Calculations on InGa3Sb4 (space group Pm) with hybrid DFT (HSE06) yield a mean electron effective mass of 0.03 m_e.